According to r²SCAN ΔSCF on r²SCAN+rVV10 geometries, a surface Ti atom (bonded to 5 O, and to Cl of the adsorbate; 1.3 Å below the adsorbate-free surface's top heavy atom; one of 3 alike) beside the adsorbed product of the step TiCl4 → TiCl3* + Cl* on clean rutile TiO2(110) (adsorbed at a surface density of 0.87 × 10¹⁴ per cm²) (remark: its lab check passed, but had no case like this; the product may have lower forms; less sure, as electrons probably drifted into a level that the hole pulls down; less sure for a transition metal in a compound) has a core-level Ti 2p3/2 binding-energy shift (relative to the substrate's own line) of 0.14 eV and a final-state (screening) part of the Ti 2p3/2 shift (relative to the substrate's own line) of -0.06 eV.
At the r²SCAN ΔSCF on r²SCAN+rVV10 geometries level, a surface Ti atom (bonded to 8 Si, and to Si and Br of the adsorbate; level with the adsorbate-free surface's top heavy atom; one of 2 alike) beside reacted SiBr4 (split into Br2Si (on Si and Ti) and 2 × Br (on Ti)) on bare C54-TiSi2(001) (coverage 0.64 per nm²) (remark: its lab check passed, but had no case like this; the thin slab distorts; the surface is metastable, as it has a lower form; other products may be lower) shows a core-level Ti 2p3/2 binding-energy shift (relative to the substrate's own line) of 0.42 eV, an initial-state part of the Ti 2p3/2 shift (relative to the substrate's own line) of 0.83 eV and a final-state (screening) part of the Ti 2p3/2 shift (relative to the substrate's own line) of -0.41 eV.
According to r²SCAN ΔSCF on r²SCAN+rVV10 geometries, a surface Ti atom (bonded to H and 5 N; 0.1 Å below the adsorbate-free surface's top heavy atom) beside reacted SiH3Cl (split into SiH3 (on N and Ti) and Cl (on Ti)) on TiN(100) (clean surface) (adsorbed at a surface density of 0.86 × 10¹⁴ per cm²) (remark: its lab check passed, but had no case like this; other products may be lower) has a core-level Ti 2p3/2 binding-energy shift (relative to the substrate's own line) of -0.04 eV, an initial-state part of the Ti 2p3/2 shift (relative to the substrate's own line) of -0.02 eV and a final-state (screening) part of the Ti 2p3/2 shift (relative to the substrate's own line) of -0.02 eV.
According to RPBE ΔSCF on r²SCAN+rVV10 geometries, a Ti atom (in Cl3Ti; bonded to 3 Cl, and to 3 Au of the surface) of the adsorbed product of the step TiCl4 → TiCl3* + Cl* on bare Au(111) (coverage 0.86 per nm²) (remark: not checked against measurements; the real surface's full reconstruction is left out; the product may have lower forms; less sure for a transition metal in a compound) has a core-level Ti 2p3/2 binding-energy shift (relative to Ti bonded to 4 Cl in gaseous TiCl4, after adding the adsorbate-free surface's work function) of -4.12 eV.